With r2SCAN+rVV10, we obtain for the reaction O-SiH(NMe2)2* + MeOH → O-SiH(NMe2)(OMe)* + HNMe2 (co-reactant's ligand exchange; following O-H* + SiH(NMe2)3 → O-SiH(NMe2)2* + HNMe2; the grafted Si is bonded to one O of the surface) on OH-terminated α-cristobalite SiO2(101) with 4.9 OH nm⁻² as single silanols (1.63 nm² cell) (remark: not checked against measurements) a reactant adsorption energy (negative if bound) of -0.80 eV, a net energy change from isolated reactants to isolated products of -0.44 eV, a reaction energy from separated reactants to separated products at the most favorable site found of -0.64 eV, a ΔE (separated reactants → adsorbed products, before desorption) of -0.85 eV and an energy of desorption of the volatile reaction product of 0.42 eV.

With RPBE//r2SCAN+rVV10, we obtain for the etch step (*N)2(*NH)SiF + H2O(g) → (*N)(*NH)SiF(OH) + *NH (H2O breaking the Si-N back bond (to *N)) on amorphous Si3N4 with 4.3 F and 4.3 NH per nm² (at the Si that starts bonded to F at 1.59, N at 1.69, N at 1.80 and N at 1.84 Å, whose 1.84 Å bond breaks, 1.16 nm² cell) (remark: not checked against measurements; one patch of a glass that a learned potential made; one site of one small amorphous model; the surface is metastable, as it has a lower form) a reactant adsorption energy (negative if bound) of -0.19 eV.

With HSE06-D3(BJ)//r2SCAN+rVV10, we obtain for the etch step (*Ge)GeCl3 + H(g) → *Ge• + GeHCl3(g) (H• breaking the last Ge-Ge back bond; once the site has reacted with 2 Cl2) on (2×1)-reconstructed Si0.5Ge0.5(100) surface with each dimer atom terminated by one chlorine atom (at a site with one Ge that starts bonded to Cl at 2.17, Cl at 2.17, Cl at 2.19 and Ge at 2.57 Å, whose 2.57 Å bond breaks, 1.22 nm² cell) (remark: not checked against measurements; includes the strain of a crowded layer; one random arrangement of the alloy) a reactant adsorption energy (negative if bound) of -0.02 eV.

Calculations on the reaction AlEt3 → AlEt2* + Et* (dissociative adsorption) on clean Si(100) with a buckled-dimer p(2×2) reconstruction (1.18 nm² cell) with RPBE//r2SCAN+rVV10 (remark: not checked against measurements) yield a reactant adsorption energy (negative if bound) of -0.12 eV, a reaction energy relative to the separated reactants of -1.65 eV and a ΔE_rxn relative to the separated reactants, best site found of -1.71 eV.

With rev-vdW-DF2//r2SCAN+rVV10, we obtain for the reaction (O)2AlEt* + H2O → (O)2Al(OH)* + C2H6 (co-reactant's ligand exchange; following O-H* + AlEt3 → O-AlEt2* + C2H6 and then O-H* + O-AlEt2* → (O)2AlEt* + C2H6; the grafted Al is bonded to two O and one OH of the surface) on hydroxylated α-Al2O3(0001), with 15.3 bridging OH per nm² (1.37 nm² cell) (remark: not checked against measurements) an adsorption energy before reaction (negative if bound) of -0.62 eV, an E(separated products) − E(separated reactants) of -1.50 eV, a reaction energy ΔE, separated reactants → adsorbed products (before desorption) of -1.73 eV and a desorption energy of the volatile product of 0.22 eV.

Calculations on the reaction SiH3CH3(g) → SiH3* + CH3* (dissociative adsorption; the two halves go to neighbouring atoms of two dimers in one row) at whichever two nearby dimer atoms give the lowest path (bare Ge and bare Ge) on clean Ge(001)-(2×1) (2.56 nm² cell) with RPBE//r2SCAN+rVV10 (remark: not checked against measurements) yield an adsorption energy before reaction (negative if bound) of 0.18 eV, a reaction energy relative to the separated reactants of -0.42 eV and a ΔE_rxn from the separated reactants to the product, at the most favourable site found of -0.63 eV.

Calculations on the ligand transfer F* + Sn(CH3)4 → CH3* + SnF(CH3)3, which hands CH3 to a top Li atom (originally bonded to 5 F) on LiF (100) (1.18 nm² cell) with r2SCAN+rVV10 (remark: not checked against measurements) yield an adsorption energy before reaction (negative if bound) of -0.38 eV, an energy of reaction between the separated reactants and the separated products of 2.46 eV, a reaction energy before product desorption, relative to the separated reactants of 1.96 eV and an energy to desorb the gaseous product of 0.50 eV.

Calculations on the reaction B(C2H5)3(g) → B(C2H5)2* + C2H5* (dissociative adsorption; B(C2H5)2 goes to the N atom and C2H5 to the Ga atom) at two bonded surface atoms (bare Ga and bare N) on pristine (11-20) facet of GaN (1.14 nm² cell) with HSE06-D3(BJ)//r2SCAN+rVV10 (remark: not checked against measurements) yield a reactant adsorption energy (negative if bound) of -1.98 eV and a reaction energy relative to the separated reactants of -2.62 eV.

With RPBE//r2SCAN+rVV10, we obtain for the ligand transfer F* + AlCl(CH3)2 → CH3* + AlFCl(CH3), which hands CH3 to a top Ca atom (originally bonded to 7 F) on CaF2(111) (1.52 nm² cell) (remark: not checked against measurements) an adsorption energy before reaction (negative if bound) of -0.61 eV and an energy of reaction between the separated reactants and the separated products of 1.32 eV.

With rev-vdW-DF2//r2SCAN+rVV10, we obtain for the reaction Ga(CH3)3(g) → Ga(CH3)2* + CH3* (dissociative adsorption; Ga(CH3)2 goes to the Sb atom and CH3 to the Ga atom) at two bonded surface atoms (bare Ga and bare Sb) on unpassivated clean GaAs(110) surface (1.35 nm² cell) (remark: not checked against measurements) an adsorption energy before reaction (negative if bound) of -0.64 eV and a reaction energy relative to the separated reactants of -0.95 eV.

Calculations on the reaction AsH2C(CH3)3(g) + Cl* → AsHC(CH3)3* + HCl(g) (exchange with a surface group; the molecule's H atom bonds to the surface group's Cl atom, and the rest of the molecule stays on the surface) at a surface In atom at the trench's edge on otherwise clean InAs(001)-β2(2×4) (a neighbouring As bears H, 2.96 nm² cell) with rev-vdW-DF2//r2SCAN+rVV10 (remark: not checked against measurements) yield an adsorption energy before reaction (negative if bound) of -0.84 eV, an E(separated products) − E(separated reactants) of 0.78 eV, a reaction energy ΔE, separated reactants → adsorbed products (before desorption) of 0.28 eV and a desorption energy of the volatile product of 0.50 eV.

With rev-vdW-DF2//r2SCAN+rVV10, we obtain for the reaction SiMe3(NHSiMe3) → SiMe3* + NHSiMe3* (dissociative adsorption) on bare HfO2(-111) (monoclinic) (1.31 nm² cell) (remark: not checked against measurements) a reactant adsorption energy (negative if bound) of -1.24 eV and a reaction energy relative to the separated reactants of -1.93 eV.

Calculations on the etch step *Ti + *OH + HCl(g) → *Ti-Cl + H2O(g) (HCl turning OH into H2O; once the site has reacted with 1 HCl) on bare anatase TiO2(001) (1.28 nm² cell) with RPBE//r2SCAN+rVV10 (remark: not checked against measurements; the surface is metastable, as it has a lower form) yield an adsorption energy before reaction (negative if bound) of 0.16 eV.

With r2SCAN+rVV10, we obtain for the ligand transfer F* + SiCl3(CH3) → Cl* + SiFCl2(CH3), which hands Cl to a top Al atom (originally bonded to 4 F and 2 O) on amorphous AlOF (1.39 nm² cell) (remark: not checked against measurements; one site of one small amorphous model; the starting site has a lower form) an adsorption energy before reaction (negative if bound) of -0.68 eV, an energy of reaction between the separated reactants and the separated products of -0.19 eV, a reaction energy before product desorption, relative to the separated reactants of -1.03 eV and an energy to desorb the gaseous product of 0.84 eV.

Calculations on the reaction WCl5 → WCl4* + Cl* (dissociative adsorption) on pristine Re(0001) surface (1.05 nm² cell) with rev-vdW-DF2//r2SCAN+rVV10 (remark: not checked against measurements) yield an adsorption energy before reaction (negative if bound) of -4.46 eV, a reaction energy relative to the separated reactants of -4.58 eV and a ΔE_rxn from the separated reactants to the product, at the most favourable site found of -5.21 eV.

With HSE06-D3(BJ)//r2SCAN+rVV10, we obtain for the etch step ClF3(g) → ClF (near the surface, with no covalent bond to it) + F (on 1 As) + F (on 1 In) (ClF3 breaking its Cl-F bond) on clean In0.5Ga0.5As(110) surface (1.46 nm² cell) (remark: not checked against measurements; the alloy is an ordered stand-in) a reactant adsorption energy (negative if bound) of -0.16 eV.

With RPBE//r2SCAN+rVV10, we obtain for the etch step ClF3(g) → ClF2 (near the surface, with no covalent bond to it) + F (on 3 Mo), where the ClF2 is held as an anion (ClF3 breaking its Cl-F bond) on monolayer MoS2 with one in 16 top-layer S atoms missing (1.40 nm² cell) (remark: not checked against measurements) a reactant adsorption energy (negative if bound) of 0.04 eV and a reaction energy from separated reactants to product of -2.85 eV.

Calculations on the reaction GaCl3(g) → GaCl2* + Cl* (dissociative adsorption; GaCl2 goes to the N atom and Cl to the In atom) at two bonded surface atoms (bare In and bare N) on clean InN(10-10) (1.61 nm² cell) with rev-vdW-DF2//r2SCAN+rVV10 (remark: not checked against measurements) yield an adsorption energy before reaction (negative if bound) of -3.13 eV and a ΔE_rxn from the separated reactants to the product, at the most favourable site found of -0.61 eV.

With HSE06-D3(BJ)//r2SCAN+rVV10, we obtain for the reaction Sb(CH3)3(g) → Sb(CH3)2* + CH3* (dissociative adsorption) at the two atoms of one dimer (bare As and bare As) on clean GaAs(001)-β2(2×4) (the dimer is a top one, 2.55 nm² cell) (remark: not checked against measurements; the adsorbed state is at another site) an adsorption energy before reaction (negative if bound) of -1.54 eV.

With HSE06-D3(BJ)//r2SCAN+rVV10, we obtain for the reaction SiH3(g) + H* → SiH4(g) (abstraction by a radical) at a surface C atom on diamond(001)-2×1-H (1.01 nm² cell) (remark: not checked against measurements) an adsorption energy before reaction (negative if bound) of -0.22 eV, an E(separated products) − E(separated reactants) of 0.65 eV, a reaction energy ΔE, separated reactants → adsorbed products (before desorption) of 0.38 eV and a desorption energy of the volatile product of 0.27 eV.

Calculations on the reaction H(g) + Cl* → HCl(g) (abstraction by a radical) at a surface Si atom on otherwise H-covered 3C-SiC(001)-2×1 (a neighbouring Si bears H, 1.52 nm² cell) with HSE06-D3(BJ)//r2SCAN+rVV10 (remark: not checked against measurements) yield an adsorption energy before reaction (negative if bound) of -0.04 eV, an E(separated products) − E(separated reactants) of 0.07 eV, a reaction energy ΔE, separated reactants → adsorbed products (before desorption) of -0.08 eV and a desorption energy of the volatile product of 0.15 eV.

Calculations on the ligand transfer F* + Ga(CH3)3 → CH3* + GaF(CH3)2, which hands CH3 to a top Zr atom (originally bonded to 6 F) on β-ZrF4(-111) (1.80 nm² cell) with RPBE//r2SCAN+rVV10 (remark: not checked against measurements) yield an adsorption energy before reaction (negative if bound) of 0.23 eV, an energy of reaction between the separated reactants and the separated products of 1.17 eV, a reaction energy before product desorption, relative to the separated reactants of 0.56 eV and an energy to desorb the gaseous product of 0.61 eV.

Calculations on the reaction MeOH → OMe* + H* (dissociative adsorption) on bare (10-10) surface of wurtzite ZnO (1.34 nm² cell) with RPBE//r2SCAN+rVV10 (remark: not checked against measurements) yield an adsorption energy before reaction (negative if bound) of -0.70 eV, a reaction energy relative to the separated reactants of -0.32 eV and a ΔE_rxn from the separated reactants to the product, at the most favourable site found of -0.69 eV.

With RPBE//r2SCAN+rVV10, we obtain for the etch step *Ta + *OH + HCl(g) → *Ta-Cl + H2O(g) (HCl turning OH into H2O) on amorphous Ta2O5 surface with 4.7 OH nm⁻² (1.27 nm² cell) (remark: not checked against measurements; one patch of a glass that a learned potential made; the surface is metastable, as it has a lower form) an adsorption energy before reaction (negative if bound) of -0.14 eV, an energy of reaction between the separated reactants and the separated products of 0.78 eV, a reaction energy from the separated reactants to the separated products, at the best site found of -0.42 eV and a reaction energy before product desorption, relative to the separated reactants of 0.10 eV.